Relaxed structures from a DFT study of the etch step (*N)2(*NH)SiF + HF(g) + H2O(g) → (*N)2SiF2···*NH2 + H2O(g) (HF adding across the Si-N back bond (to *NH), with H2O as the proton's relay; biaxially strained by -4%) on β-Si3N4(0001) with 6.0 NH2 and 6.0 NH per nm²

They can include metastable forms, forms that only their symmetry keeps from distorting, and reference structures, such as a clean host or a free molecule. Many lattices were held, and may come from another functional. Learned potentials proposed many of the starting structures, and made any amorphous part.

A slab (1 F, 43 H, 68 N and 45 Si atoms), relaxed in r2SCAN+rVV10 with the first 60 atoms held:
157
Lattice="12.6318 0 0 -6.3159 10.9395 0 0 0 25" pbc="T T F"
H 10.47 0.937 6
H 6.585 1.306 6
H 1.892 1.403 6
H 4.155 4.584 6
H 0.269 4.953 6
H 8.208 5.05 6
H -2.161 8.23 6
H 6.585 8.599 6
H 1.893 8.696 6
H 4.364 1.791 6.36
H -0.631 2.618 6.36
H 8.898 2.885 6.359
H -1.951 5.438 6.36
H 5.685 6.264 6.36
H 2.582 6.531 6.359
H 4.364 9.084 6.36
H -0.631 9.911 6.36
H -3.734 10.178 6.359
N 8.421 0 7.197
Si 10.067 0.204 7.197
Si 7.422 1.323 7.197
Si 1.459 2.119 7.197
N -0.195 2.296 7.197
N 4.425 2.329 7.197
N 8.402 2.667 7.197
N 2.105 3.647 7.197
Si 3.751 3.85 7.197
Si 1.106 4.97 7.197
Si 7.775 5.766 7.197
N 6.121 5.943 7.197
N -1.891 5.976 7.197
N 2.086 6.314 7.197
N -4.211 7.293 7.197
Si -2.565 7.497 7.197
Si 7.422 8.616 7.197
Si 1.459 9.412 7.197
N -0.195 9.589 7.197
N 4.425 9.622 7.197
N -4.229 9.96 7.197
N 4.211 0 8.649
N 10.545 0.979 8.649
N 1.891 1.317 8.649
N 6.511 1.35 8.649
Si 4.857 1.527 8.649
Si -1.106 2.323 8.649
Si 8.881 3.443 8.649
N -2.105 3.647 8.649
N 4.229 4.626 8.649
N 0.195 4.997 8.649
N 8.207 4.964 8.649
Si -1.459 5.174 8.649
Si 5.21 5.97 8.649
Si 2.565 7.089 8.649
N 4.211 7.293 8.649
N -2.086 8.272 8.649
N 1.891 8.61 8.649
N 6.511 8.643 8.649
Si 4.857 8.82 8.649
Si -1.106 9.616 8.649
Si -3.751 10.735 8.649
N 8.421 0.002 10.145
Si 10.091 0.219 10.134
Si 7.398 1.339 10.134
Si 1.46 2.098 10.12
N -0.225 2.282 10.122
N 4.45 2.31 10.119
N 8.409 2.701 10.12
N 2.105 3.652 10.139
Si 3.775 3.866 10.134
Si 1.081 4.988 10.133
Si 7.775 5.737 10.134
N 6.09 5.926 10.119
N -1.865 5.955 10.119
N 2.089 6.349 10.119
N 8.421 7.291 10.14
Si -2.542 7.51 10.134
Si 7.397 8.626 10.133
Si 1.459 9.387 10.133
N -0.226 9.577 10.119
N 4.452 9.604 10.118
N -4.229 9.992 10.119
N 10.54 0.945 11.624
N 1.886 1.349 11.598
N 6.542 1.363 11.622
Si 4.86 1.551 11.603
Si -1.081 2.3 11.614
Si 8.858 3.435 11.609
N 4.224 4.588 11.624
N 0.227 5.011 11.622
N 8.184 4.987 11.623
Si -1.455 5.206 11.609
Si 5.232 5.949 11.607
Si 2.539 7.085 11.605
N -2.099 8.24 11.62
N 1.867 8.637 11.62
N 6.543 8.641 11.618
Si 4.865 8.845 11.603
Si -1.086 9.594 11.606
Si -3.781 10.721 11.607
N -2.099 3.645 11.709
N 4.211 7.291 11.695
N -2.107 10.936 11.701
N 4.419 2.349 13.037
N 8.378 2.667 13.043
N 6.131 5.913 13.046
N -1.879 6.008 13.042
N 2.058 6.327 13.045
N -0.181 9.56 13.04
N 4.438 9.643 13.037
N -4.289 9.975 13.036
Si 10.094 0.25 13.139
Si 7.366 1.321 13.136
Si 1.5 2.104 13.077
N -0.17 2.256 13.056
Si 3.778 3.906 13.143
Si 1.044 4.985 13.139
Si 7.806 5.72 13.139
Si -2.545 7.559 13.143
Si 7.355 8.619 13.142
Si 1.491 9.362 13.14
N 8.42 -0.001 13.329
N 2.102 3.661 13.311
N 8.415 7.297 13.327
H 9.137 2.674 13.723
H -0.544 2.925 13.728
H -2.249 5.348 13.725
H 2.814 6.337 13.727
H 5.75 6.575 13.721
H 4.09 8.98 13.726
H -0.588 10.184 13.733
H 4.187 1.686 13.767
H -3.633 10.11 13.798
F 1.997 1.299 14.38
N 10.499 1.126 14.579
N 6.4 1.253 14.577
N 4.176 4.764 14.59
N 0.092 4.875 14.578
N 8.361 4.933 14.581
N -2.129 8.421 14.586
N 6.388 8.516 14.579
N 2.046 8.581 14.583
H 11.469 1.246 14.828
H 5.865 2.067 14.842
H 8.01 4.016 14.813
H 5.141 4.932 14.828
H -0.53 5.625 14.834
H 1.688 7.673 14.837
H -1.16 8.529 14.842
H 5.826 9.317 14.827
H 9.947 0.83 15.374
H 6.918 0.888 15.366
H 0.613 4.525 15.371
H 3.634 4.455 15.388
H 8.355 5.548 15.385
H -2.698 8.155 15.379
H 6.939 8.208 15.372
H 2.092 9.205 15.378

A slab (2 F, 46 H, 68 N, 1 O and 45 Si atoms), relaxed in r2SCAN+rVV10 with the first 60 atoms held:
162
Lattice="12.6318 0 0 -6.3159 10.9395 0 0 0 25" pbc="T T F"
H 10.47 0.937 6
H 6.585 1.306 6
H 1.892 1.403 6
H 4.155 4.584 6
H 0.269 4.953 6
H 8.208 5.05 6
H -2.161 8.23 6
H 6.585 8.599 6
H 1.893 8.696 6
H 4.364 1.791 6.36
H -0.631 2.618 6.36
H 8.898 2.885 6.359
H -1.951 5.438 6.36
H 5.685 6.264 6.36
H 2.582 6.531 6.359
H 4.364 9.084 6.36
H -0.631 9.911 6.36
H -3.734 10.178 6.359
N 8.421 0 7.197
Si 10.067 0.204 7.197
Si 7.422 1.323 7.197
Si 1.459 2.119 7.197
N -0.195 2.296 7.197
N 4.425 2.329 7.197
N 8.402 2.667 7.197
N 2.105 3.647 7.197
Si 3.751 3.85 7.197
Si 1.106 4.97 7.197
Si 7.775 5.766 7.197
N 6.121 5.943 7.197
N -1.891 5.976 7.197
N 2.086 6.314 7.197
N -4.211 7.293 7.197
Si -2.565 7.497 7.197
Si 7.422 8.616 7.197
Si 1.459 9.412 7.197
N -0.195 9.589 7.197
N 4.425 9.622 7.197
N -4.229 9.96 7.197
N 4.211 0 8.649
N 10.545 0.979 8.649
N 1.891 1.317 8.649
N 6.511 1.35 8.649
Si 4.857 1.527 8.649
Si -1.106 2.323 8.649
Si 8.881 3.443 8.649
N -2.105 3.647 8.649
N 4.229 4.626 8.649
N 0.195 4.997 8.649
N 8.207 4.964 8.649
Si -1.459 5.174 8.649
Si 5.21 5.97 8.649
Si 2.565 7.089 8.649
N 4.211 7.293 8.649
N -2.086 8.272 8.649
N 1.891 8.61 8.649
N 6.511 8.643 8.649
Si 4.857 8.82 8.649
Si -1.106 9.616 8.649
Si -3.751 10.735 8.649
N 8.42 0.003 10.148
Si 10.093 0.216 10.137
Si 7.401 1.34 10.122
Si 1.463 2.099 10.119
N -0.223 2.277 10.121
N 4.448 2.309 10.119
N 8.412 2.698 10.117
N 2.108 3.651 10.135
Si 3.776 3.866 10.134
Si 1.085 4.987 10.132
Si 7.774 5.739 10.132
N 6.088 5.923 10.12
N -1.859 5.959 10.116
N 2.091 6.35 10.121
N -4.209 7.291 10.132
Si -2.541 7.513 10.141
Si 7.396 8.622 10.132
Si 1.458 9.386 10.137
N -0.229 9.582 10.127
N 4.449 9.6 10.12
N -4.233 9.992 10.119
N 10.545 0.938 11.629
N 1.887 1.353 11.602
N 6.534 1.38 11.611
Si 4.847 1.549 11.603
Si -1.079 2.295 11.611
Si 8.872 3.445 11.594
N 4.232 4.575 11.63
N 0.237 5 11.619
N 8.184 4.984 11.615
Si -1.443 5.204 11.599
Si 5.235 5.943 11.613
Si 2.537 7.088 11.608
N -2.104 8.239 11.632
N 1.871 8.643 11.624
N 6.541 8.636 11.613
Si 4.863 8.841 11.607
Si -1.092 9.59 11.618
Si -3.786 10.72 11.605
N -2.088 3.644 11.69
N 4.211 7.284 11.7
N -2.114 10.937 11.699
N 8.406 2.673 13.032
N -1.862 6 13.026
N 2.055 6.325 13.044
N -0.175 9.594 13.04
N 4.451 9.635 13.048
N -4.303 9.975 13.035
Si 7.424 1.314 13.06
Si 1.487 2.107 13.077
N -0.182 2.249 13.064
N 4.424 2.332 13.061
Si 1.042 4.985 13.144
Si 7.815 5.716 13.137
N 6.135 5.891 13.052
Si 7.351 8.609 13.139
Si 10.113 0.242 13.152
Si 3.777 3.903 13.151
Si -2.544 7.535 13.166
Si 1.488 9.353 13.156
N 2.102 3.656 13.313
N 8.41 7.294 13.284
N 2.113 10.936 13.31
H 4.073 1.673 13.748
H 9.179 2.649 13.696
H -0.554 2.925 13.732
H -2.192 5.34 13.726
H 2.794 6.367 13.742
H 5.764 6.561 13.726
H 4.086 8.978 13.737
H -3.767 10.259 13.843
H -0.661 9.932 13.869
F 1.997 1.295 14.375
N 10.463 1.114 14.604
N 6.526 1.517 14.625
H 5.941 2.351 14.594
N 4.179 4.747 14.598
N 0.087 4.871 14.579
N 8.399 4.962 14.573
N 6.407 8.492 14.583
N 2.053 8.595 14.594
N -2.11 8.173 14.69
H 5.131 4.969 14.839
H 11.423 1.257 14.88
H 8.125 4.045 14.877
H -0.514 5.634 14.855
H 1.671 7.698 14.852
H -1.185 8.489 14.934
H 5.826 9.267 14.864
H 5.94 0.642 15.046
H -2.776 8.737 15.197
H 7.252 1.618 15.341
H 8.597 5.594 15.336
H 9.898 0.777 15.379
H 0.604 4.501 15.367
H 3.628 4.47 15.4
H 6.944 8.134 15.363
H 2.042 9.239 15.383
F -0.815 10.515 15.697
H 0.606 10.624 16.458
O 1.54 10.865 16.712
H 1.574 10.785 17.668

A slab (1 F, 43 H, 68 N and 45 Si atoms), relaxed in r2SCAN+rVV10 with the first 60 atoms held:
157
Lattice="12.6318 0 0 -6.3159 10.9395 0 0 0 25" pbc="T T F"
H 10.47 0.937 6
H 6.585 1.306 6
H 1.892 1.403 6
H 4.155 4.584 6
H 0.269 4.953 6
H 8.208 5.05 6
H -2.161 8.23 6
H 6.585 8.599 6
H 1.893 8.696 6
H 4.364 1.791 6.36
H -0.631 2.618 6.36
H 8.898 2.885 6.359
H -1.951 5.438 6.36
H 5.685 6.264 6.36
H 2.582 6.531 6.359
H 4.364 9.084 6.36
H -0.631 9.911 6.36
H -3.734 10.178 6.359
N 8.421 0 7.197
Si 10.067 0.204 7.197
Si 7.422 1.323 7.197
Si 1.459 2.119 7.197
N -0.195 2.296 7.197
N 4.425 2.329 7.197
N 8.402 2.667 7.197
N 2.105 3.647 7.197
Si 3.751 3.85 7.197
Si 1.106 4.97 7.197
Si 7.775 5.766 7.197
N 6.121 5.943 7.197
N -1.891 5.976 7.197
N 2.086 6.314 7.197
N -4.211 7.293 7.197
Si -2.565 7.497 7.197
Si 7.422 8.616 7.197
Si 1.459 9.412 7.197
N -0.195 9.589 7.197
N 4.425 9.622 7.197
N -4.229 9.96 7.197
N 4.211 0 8.649
N 10.545 0.979 8.649
N 1.891 1.317 8.649
N 6.511 1.35 8.649
Si 4.857 1.527 8.649
Si -1.106 2.323 8.649
Si 8.881 3.443 8.649
N -2.105 3.647 8.649
N 4.229 4.626 8.649
N 0.195 4.997 8.649
N 8.207 4.964 8.649
Si -1.459 5.174 8.649
Si 5.21 5.97 8.649
Si 2.565 7.089 8.649
N 4.211 7.293 8.649
N -2.086 8.272 8.649
N 1.891 8.61 8.649
N 6.511 8.643 8.649
Si 4.857 8.82 8.649
Si -1.106 9.616 8.649
Si -3.751 10.735 8.649
N 8.421 0.002 10.146
Si 10.091 0.218 10.135
Si 7.398 1.339 10.134
Si 1.461 2.1 10.119
N -0.224 2.281 10.121
N 4.451 2.311 10.119
N 8.409 2.701 10.12
N 2.105 3.652 10.136
Si 3.775 3.867 10.133
Si 1.082 4.988 10.133
Si 7.776 5.737 10.134
N 6.09 5.925 10.119
N -1.863 5.956 10.117
N 2.089 6.35 10.12
N -4.209 7.29 10.136
Si -2.54 7.512 10.138
Si 7.397 8.623 10.132
Si 1.457 9.387 10.134
N -0.228 9.578 10.121
N 4.451 9.603 10.118
N -4.23 9.992 10.12
N 10.542 0.943 11.625
N 1.889 1.353 11.598
N 6.542 1.365 11.623
Si 4.86 1.554 11.603
Si -1.081 2.299 11.612
Si 8.86 3.437 11.607
N 4.22 4.592 11.623
N 0.229 5.007 11.62
N 8.185 4.986 11.621
Si -1.453 5.204 11.604
Si 5.233 5.949 11.608
Si 2.539 7.085 11.606
N -2.1 8.239 11.627
N 1.865 8.637 11.622
N 6.543 8.636 11.615
Si 4.865 8.845 11.603
Si -1.09 9.593 11.61
Si -3.78 10.724 11.603
N 4.208 0 11.706
N -2.097 3.644 11.704
N 4.211 7.291 11.698
N 4.42 2.356 13.036
N 8.38 2.671 13.043
N 6.133 5.903 13.046
N -1.872 6.007 13.031
N 2.055 6.329 13.044
N -0.18 9.578 13.043
N 4.443 9.643 13.039
N -4.302 9.975 13.03
Si 10.098 0.251 13.142
Si 7.372 1.324 13.133
Si 1.501 2.113 13.073
N -0.17 2.256 13.056
Si 3.777 3.913 13.144
Si 1.039 4.99 13.142
Si 7.81 5.716 13.142
Si 7.351 8.612 13.141
Si 1.492 9.365 13.14
Si -2.547 7.547 13.158
N 8.423 0.002 13.33
N 2.101 3.667 13.315
N 8.411 7.296 13.312
H 9.137 2.683 13.725
H -0.544 2.93 13.725
H -2.21 5.348 13.73
H 2.805 6.348 13.733
H 5.748 6.558 13.726
H 4.099 8.98 13.73
H -0.558 10.246 13.711
H 4.194 1.696 13.771
H -3.757 10.253 13.834
F 2.002 1.298 14.374
N 10.503 1.124 14.582
N 6.4 1.253 14.576
N 4.174 4.769 14.592
N 0.084 4.885 14.579
N 8.375 4.943 14.579
N 6.398 8.516 14.583
N 2.04 8.579 14.583
N -2.088 8.237 14.663
H 11.473 1.251 14.827
H 5.873 2.077 14.832
H 5.138 4.933 14.838
H -0.522 5.647 14.845
H 1.656 7.681 14.834
H -1.17 8.628 14.799
H 8.038 4.036 14.857
H 5.835 9.309 14.851
H -2.784 8.684 15.239
H 9.957 0.825 15.38
H 6.944 0.922 15.364
H 0.602 4.523 15.37
H 3.623 4.47 15.387
H 8.51 5.569 15.361
H 6.924 8.155 15.369
H 2.071 9.205 15.378

A slab (2 F, 46 H, 68 N, 1 O and 45 Si atoms), relaxed in r2SCAN+rVV10 with the first 60 atoms held:
162
Lattice="12.6318 0 0 -6.3159 10.9395 0 0 0 25" pbc="T T F"
H 10.47 0.937 6
H 6.585 1.306 6
H 1.892 1.403 6
H 4.155 4.584 6
H 0.269 4.953 6
H 8.208 5.05 6
H -2.161 8.23 6
H 6.585 8.599 6
H 1.893 8.696 6
H 4.364 1.791 6.36
H -0.631 2.618 6.36
H 8.898 2.885 6.359
H -1.951 5.438 6.36
H 5.685 6.264 6.36
H 2.582 6.531 6.359
H 4.364 9.084 6.36
H -0.631 9.911 6.36
H -3.734 10.178 6.359
N 8.421 0 7.197
Si 10.067 0.204 7.197
Si 7.422 1.323 7.197
Si 1.459 2.119 7.197
N -0.195 2.296 7.197
N 4.425 2.329 7.197
N 8.402 2.667 7.197
N 2.105 3.647 7.197
Si 3.751 3.85 7.197
Si 1.106 4.97 7.197
Si 7.775 5.766 7.197
N 6.121 5.943 7.197
N -1.891 5.976 7.197
N 2.086 6.314 7.197
N -4.211 7.293 7.197
Si -2.565 7.497 7.197
Si 7.422 8.616 7.197
Si 1.459 9.412 7.197
N -0.195 9.589 7.197
N 4.425 9.622 7.197
N -4.229 9.96 7.197
N 4.211 0 8.649
N 10.545 0.979 8.649
N 1.891 1.317 8.649
N 6.511 1.35 8.649
Si 4.857 1.527 8.649
Si -1.106 2.323 8.649
Si 8.881 3.443 8.649
N -2.105 3.647 8.649
N 4.229 4.626 8.649
N 0.195 4.997 8.649
N 8.207 4.964 8.649
Si -1.459 5.174 8.649
Si 5.21 5.97 8.649
Si 2.565 7.089 8.649
N 4.211 7.293 8.649
N -2.086 8.272 8.649
N 1.891 8.61 8.649
N 6.511 8.643 8.649
Si 4.857 8.82 8.649
Si -1.106 9.616 8.649
Si -3.751 10.735 8.649
N 8.422 0.003 10.146
Si 10.092 0.216 10.135
Si 7.4 1.34 10.132
Si 1.46 2.097 10.119
N -0.225 2.276 10.12
N 4.451 2.313 10.116
N 8.406 2.702 10.119
N 2.104 3.649 10.136
Si 3.773 3.869 10.133
Si 1.082 4.987 10.135
Si 7.774 5.736 10.14
N 6.089 5.93 10.118
N -1.864 5.956 10.117
N 2.086 6.352 10.121
N -4.21 7.291 10.139
Si -2.543 7.509 10.13
Si 7.396 8.625 10.136
Si 1.461 9.387 10.134
N -0.225 9.581 10.117
N 4.453 9.601 10.12
N -4.226 9.991 10.122
N 10.54 0.936 11.627
N 1.882 1.346 11.603
N 6.542 1.366 11.623
Si 4.86 1.558 11.599
Si -1.089 2.295 11.606
Si 8.853 3.443 11.606
N 4.219 4.594 11.621
N 0.228 5.002 11.622
N 8.176 4.989 11.63
Si -1.451 5.194 11.598
Si 5.231 5.953 11.607
Si 2.533 7.087 11.61
N -2.09 8.239 11.617
N 1.86 8.641 11.627
N 6.549 8.649 11.625
Si 4.868 8.846 11.61
Si -1.086 9.6 11.6
Si -3.777 10.721 11.608
N 4.211 0.004 11.696
N -2.102 3.64 11.692
N 4.206 7.294 11.698
N -0.181 2.262 13.048
N 4.421 2.359 13.032
N 8.392 2.66 13.036
N 6.128 5.909 13.04
N -1.866 5.993 13.031
N 2.037 6.335 13.048
N -0.177 9.597 13.034
N 4.441 9.642 13.045
N -4.258 9.96 13.043
Si 7.379 1.322 13.124
Si 1.485 2.125 13.064
Si 3.777 3.92 13.146
Si -2.555 7.525 13.116
Si 1.494 9.365 13.15
Si 10.1 0.25 13.15
Si 1.026 4.99 13.156
Si 7.799 5.709 13.171
Si 7.361 8.616 13.155
N 8.423 0.001 13.345
N 2.102 3.669 13.307
N 8.418 7.293 13.306
H 9.157 2.66 13.709
H -0.548 2.944 13.713
H -2.172 5.339 13.745
H 2.785 6.358 13.738
H 5.735 6.542 13.734
H 4.121 8.978 13.745
H -0.599 10.198 13.733
H 4.177 1.695 13.756
H -3.723 10.258 13.849
F 1.939 1.314 14.392
N 10.503 1.13 14.585
N 6.423 1.344 14.609
N 0.099 4.834 14.594
N 4.175 4.769 14.59
N 8.25 4.965 14.633
N -1.963 8.156 14.646
H -0.958 8.303 14.595
N 6.415 8.52 14.593
N 2.019 8.577 14.594
H 11.471 1.273 14.827
H 6.007 2.255 14.781
H 8.105 3.991 14.83
H 5.13 4.95 14.858
H 1.663 7.67 14.852
H 5.86 9.313 14.877
H -0.587 5.474 14.969
H -2.348 9.028 15.014
H 4.906 0.455 15.267
H 0.589 4.357 15.339
H 8.865 5.425 15.296
H 9.965 0.832 15.39
H 7.055 1.132 15.379
H 3.586 4.548 15.381
H 6.938 8.136 15.371
H 2.08 9.196 15.392
H -2.125 7.094 15.548
H 3.387 0.628 15.585
O -2.222 10.913 15.552
F -2.175 6.211 16.129

A slab (1 F, 43 H, 68 N and 45 Si atoms), relaxed in r2SCAN+rVV10 with the first 60 atoms held:
157
Lattice="12.6318 0 0 -6.3159 10.9395 0 0 0 25" pbc="T T F"
H 10.47 0.937 6
H 6.585 1.306 6
H 1.892 1.403 6
H 4.155 4.584 6
H 0.269 4.953 6
H 8.208 5.05 6
H -2.161 8.23 6
H 6.585 8.599 6
H 1.893 8.696 6
H 4.364 1.791 6.36
H -0.631 2.618 6.36
H 8.898 2.885 6.359
H -1.951 5.438 6.36
H 5.685 6.264 6.36
H 2.582 6.531 6.359
H 4.364 9.084 6.36
H -0.631 9.911 6.36
H -3.734 10.178 6.359
N 8.421 0 7.197
Si 10.067 0.204 7.197
Si 7.422 1.323 7.197
Si 1.459 2.119 7.197
N -0.195 2.296 7.197
N 4.425 2.329 7.197
N 8.402 2.667 7.197
N 2.105 3.647 7.197
Si 3.751 3.85 7.197
Si 1.106 4.97 7.197
Si 7.775 5.766 7.197
N 6.121 5.943 7.197
N -1.891 5.976 7.197
N 2.086 6.314 7.197
N -4.211 7.293 7.197
Si -2.565 7.497 7.197
Si 7.422 8.616 7.197
Si 1.459 9.412 7.197
N -0.195 9.589 7.197
N 4.425 9.622 7.197
N -4.229 9.96 7.197
N 4.211 0 8.649
N 10.545 0.979 8.649
N 1.891 1.317 8.649
N 6.511 1.35 8.649
Si 4.857 1.527 8.649
Si -1.106 2.323 8.649
Si 8.881 3.443 8.649
N -2.105 3.647 8.649
N 4.229 4.626 8.649
N 0.195 4.997 8.649
N 8.207 4.964 8.649
Si -1.459 5.174 8.649
Si 5.21 5.97 8.649
Si 2.565 7.089 8.649
N 4.211 7.293 8.649
N -2.086 8.272 8.649
N 1.891 8.61 8.649
N 6.511 8.643 8.649
Si 4.857 8.82 8.649
Si -1.106 9.616 8.649
Si -3.751 10.735 8.649
N 8.421 0.002 10.145
Si 10.091 0.218 10.135
Si 7.399 1.339 10.134
Si 1.461 2.1 10.119
N -0.224 2.281 10.121
N 4.451 2.311 10.119
N 8.41 2.7 10.12
N 2.105 3.652 10.135
Si 3.775 3.867 10.133
Si 1.082 4.988 10.133
Si 7.776 5.737 10.134
N 6.09 5.925 10.119
N -1.863 5.956 10.117
N 2.089 6.351 10.12
N -4.209 7.291 10.135
Si -2.541 7.512 10.137
Si 7.397 8.623 10.132
Si 1.458 9.387 10.134
N -0.228 9.579 10.121
N 4.451 9.603 10.118
N -4.23 9.992 10.12
N 10.541 0.944 11.625
N 1.89 1.354 11.598
N 6.542 1.364 11.622
Si 4.86 1.554 11.604
Si -1.081 2.3 11.613
Si 8.859 3.436 11.608
N 4.219 4.592 11.623
N 0.229 5.004 11.62
N 8.186 4.987 11.62
Si -1.453 5.204 11.604
Si 5.234 5.949 11.608
Si 2.538 7.085 11.606
N -2.101 8.241 11.626
N 1.867 8.638 11.621
N 6.542 8.635 11.615
Si 4.864 8.846 11.604
Si -1.089 9.593 11.609
Si -3.78 10.723 11.604
N 4.208 0 11.707
N -2.098 3.644 11.706
N 4.211 7.291 11.7
N 4.423 2.358 13.037
N 8.375 2.673 13.045
N 6.134 5.899 13.046
N -1.868 6.009 13.031
N 2.051 6.331 13.045
N -0.18 9.574 13.043
N 4.445 9.645 13.04
N -4.303 9.975 13.03
Si 10.097 0.252 13.142
Si 7.37 1.324 13.133
Si 1.502 2.113 13.073
N -0.169 2.256 13.057
Si 3.778 3.914 13.145
Si 1.038 4.989 13.142
Si 7.811 5.715 13.142
Si 7.351 8.611 13.14
Si 1.493 9.365 13.14
Si -2.546 7.549 13.157
N 8.423 0.002 13.328
N 2.101 3.667 13.316
N 8.412 7.296 13.311
H 9.131 2.686 13.727
H -0.544 2.928 13.726
H -2.204 5.35 13.729
H 2.8 6.35 13.734
H 5.748 6.551 13.727
H 4.099 8.982 13.731
H -0.559 10.24 13.713
H 4.201 1.699 13.772
H -3.75 10.244 13.831
F 2.005 1.298 14.373
N 10.499 1.129 14.581
N 6.399 1.248 14.577
N 4.174 4.768 14.593
N 0.083 4.883 14.58
N 8.379 4.947 14.58
N 6.4 8.513 14.583
N 2.043 8.583 14.584
N -2.093 8.246 14.659
H 11.468 1.256 14.829
H 5.876 2.071 14.842
H 5.138 4.928 14.842
H -0.519 5.648 14.847
H 1.663 7.685 14.841
H -1.179 8.64 14.807
H 8.043 4.042 14.867
H 5.835 9.303 14.854
H -2.796 8.663 15.248
H 9.948 0.837 15.378
H 6.935 0.899 15.363
H 0.6 4.518 15.37
H 3.62 4.472 15.387
H 8.524 5.576 15.358
H 6.926 8.147 15.367
H 2.08 9.211 15.377
